Compound & Symmetry & Method & Result \\
\hline
Y-Mg-Ru compound Y$_5$Mg$_4$Ru & P4/mmm & r²SCAN & plasma frequency ω$_p$ 3.13 eV; rms electron group velocity at E$_F$ 3.53 ×10⁵ m/s; ρλ 19.5 ×10⁻¹⁶ Ω m²; minimum plasma frequency 3.11 eV; ω$_p$,max 3.15 eV; resistivity × MFP along the best axis 19.4 ×10⁻¹⁶ Ω m² \\
Zn-In-Ga compound Zn$_2$InGa$_2$ & I4/mmm & r²SCAN & L* (CIELAB colour) 94; CIELAB a* 0.00; color parameter b* 0.00; C*$_{ab}$ 0.00 \\
La-Mg-Pd compound La$_3$Mg$_2$Pd$_4$ & C2/m & r²SCAN & ε$_1$ at 633 nm -5.4; optical dielectric constant (imaginary part, 633 nm) 13 \\
Ba2CuAu3Sn4 & P-4m2 & r²SCAN & volume-normalized absorption cross section of a small nanosphere in water (400–700 nm) 20 μm²/μm³; volume-normalized absorption cross section of a small nanosphere in water (700–1350 nm) 7.1 μm²/μm³ \\
CuO$_6$Se$_2$Zn & P2$_1$/c & r²SCAN+U & O 2p orbital occupancy per atom 5.0; DOS-weighted average of E − E$_{VBM}$ over occupied O 2p states -3.05 eV \\
Ba3Au2In4 & C2/m & r²SCAN & 46 component of the elastic stiffness tensor in Voigt notation -0.6 GPa \\
KLa$_2$OsO$_6$ (potassium lanthanum osmium oxide) & P2$_1$/c & HSE & computed minimum direct band gap 2.80 eV \\
Zr-Ga compound Zr$_3$Ga$_2$ & P4/mbm & r²SCAN & ε$_1$ at 633 nm 1.4; optical dielectric constant (imaginary part, 633 nm) 11 \\
Y-Rh-Pt compound Y$_5$RhPt$_2$ & Pbam & r²SCAN & imaginary dielectric function ε$_2$ (interband only) at 0.5 eV 77; imaginary dielectric function ε$_2$ (interband only) at 0.75 eV 50; imaginary dielectric function ε$_2$ (interband only) at 1 eV 36; imaginary dielectric function ε$_2$ (interband only) at 1.25 eV 25; imaginary dielectric function ε$_2$ (interband only) at 1.5 eV 24; imaginary dielectric function ε$_2$ (interband only) at 2 eV 16 \\
O$_9$Sr$_3$Te$_2$ & P6$_3$/mmc & r²SCAN & average Bader volume of Sr 16.9 Å3; average Bader volume of Te 8.8 Å3; average Bader volume of O 13.9 Å3 \\
CePd3Ga8 & R-3m & r²SCAN & computed E$_g$ 0.00 eV \\
Rb$_3$CuMn$_2$Br$_9$ (rubidium copper manganese bromide) & P$\bar{3}$m1 & HSE & computed E$_g$ 0.00 eV \\